Simulation summary

## orthorhombic SnZn2La2 [Cmmm, orthorhombic]
DFT-r2SCAN results
formation energy from the elements: -0.59 eV atom⁻¹

## monoclinic C13H13ClFNO6 [P21, monoclinic]
r2SCAN+rVV10 results
formation energy from the elements: -0.35 eV atom⁻¹

## hexagonal Hf2BSb [P63/mmc, hexagonal]
DFT-r2SCAN results
formation energy from the elements: -0.71 eV atom⁻¹

## cubic InZnPt [F-43m, cubic]
DFT-r2SCAN results
formation energy from the elements: -0.49 eV atom⁻¹

## Mg2ZrRh4Ge [P4/mmm]
DFT-r2SCAN results
formation energy from the elements: -0.76 eV atom⁻¹

## cubic Zn6CuRhBa2 [Fm-3m, cubic]
DFT-r2SCAN results
formation energy from the elements: -0.25 eV atom⁻¹

## monoclinic C6H2Br2Cl3NO [P21/c, monoclinic]
r2SCAN+rVV10 results
formation energy from the elements: -0.12 eV atom⁻¹

## monoclinic C6H5Cl2N [P21/c, monoclinic]
r2SCAN+rVV10 results
formation energy from the elements: -0.12 eV atom⁻¹

## hexagonal InZnV4C2 [P-6m2, hexagonal]
DFT-r2SCAN results
formation energy from the elements: -0.43 eV atom⁻¹

## Ca2LuBiO6 [P21/c]
DFT-r2SCAN results
formation energy from the elements: -2.68 eV atom⁻¹

## Li2InBr3 [P-4m2]
r2SCAN+rVV10 results
formation energy from the elements: -1.36 eV atom⁻¹

## monoclinic FeLi2O2 [C2/m, monoclinic]
r2SCAN+U results
formation energy from the elements: -1.80 eV atom⁻¹